Computed values

Formula, System, Method, Remark, Result
a free-standing (100) film of 8 cation layers cut from tetragonal (P42/nmc) HfO2, "indexed on a 3.6 × 3.6 × 5.2 Å cell, with 3 HCl taken up on each face per 37 Å² cell", one-shot HSE06 on r²SCAN+rVV10 orbitals and geometries, not checked against measurements; some molecules are loosely bound and turn easily; sensitive to the arrangement of H; the k-mesh can miss a band edge, ionisation energy (mean of both faces) 8.46 eV; electron affinity E_vac − EC (avg. of both sides) 3.02 eV; calculated band gap (counting any surface states) 5.43 eV
a free-standing (112) film of 8 cation layers cut from tetragonal (P42/nmc) Hf0.5Zr0.5O2, "indexed on a 3.6 × 3.6 × 5.2 Å cell, Hf and Zr in alternate planes, with 1 HF taken up on each face per 37 Å² cell", HSE06 on r²SCAN+rVV10 geometries, not checked against measurements; it may have no barrier to the lower form; sensitive to the arrangement of H; only metastable; the k-mesh can miss a band edge, ionization energy of the surface with the higher vacuum level 9.14 eV; ionisation energy on the lower-vacuum-level side 9.02 eV; electron affinity of the surface with the higher vacuum level 3.52 eV; electron affinity of the surface with the lower vacuum level 3.40 eV; calculated band gap (counting any surface states) 5.62 eV
a free-standing (011) film of 8 cation layers cut from monoclinic (P21/c) ZrO2, with 3 NH3 taken up on each face per 38 Å² cell, one-shot HSE06 on r²SCAN+rVV10 orbitals and geometries, this method missed its lab check; sensitive to the arrangement of H; the k-mesh can miss a band edge, ionisation energy I from bulk Ev (mean of top and bottom faces) 5.16 eV